Simulation summary

[LAK on r2SCAN geometries] glassy InGaZnO4, O atom (bonded to 1 In, 1 Ga and 1 Zn at 1.82 to 2.11 Å), quenched structure 1, no defects (remark: such values missed their lab check; a learned potential made the glass): nuclear quadrupole coupling constant C_Q of ¹⁷O = 3.90 MHz
[r2SCAN ΔSCF on r2SCAN+rVV10 geometries] SiO2(101) (α-cristobalite, single SiOH: 4.9 nm⁻²), Al atom (in C3H9Al; bonded to 3 C, and to O of the surface) of the adsorbed product of the step O-SiMe3* + Al2Me6 → O-Al2Me5* + SiMe4 (earlier: SiMe3(NMe2) binds at O-H and loses NMe2 as HNMe2), coverage 0.61 × 10¹⁴ cm⁻² (remark: not checked against measurements; the product may have lower forms): core-level Al 2p3/2 binding-energy shift (relative to Al bonded to 4 C in gaseous Al2Me6) = -0.13 eV, initial-state part of the Al 2p3/2 shift (relative to Al bonded to 4 C in gaseous Al2Me6) = 0.34 eV, final-state (screening) part of the Al 2p3/2 shift (relative to Al bonded to 4 C in gaseous Al2Me6) = -0.47 eV
[DD-r2SCAN] Hf1 O2 (Pca21), Ti_Hf-C_O, minimum-energy configuration at every charge state (remark: not checked against measurements): lowest principal value of the defect elastic dipole, q = -2, Fermi energy at the valence-band maximum (expansion positive) = 1.3 eV, P_2 (principal elastic dipole components ordered P_1 ≤ P_2 ≤ P_3, positive = expansive), q = -2, E_F = E_VBM = 7.1 eV, largest elastic dipole eigenvalue at charge -2, Fermi energy at the valence-band maximum (positive if the lattice expands) = 11.2 eV
[rev-vdW-DF2] cyclo[C(CC)CCCCHCH] adsorbed on Ru(10-11) (remark: this method missed its lab check): formation energy relative to CH4(g) and H2(g) = 8.99 eV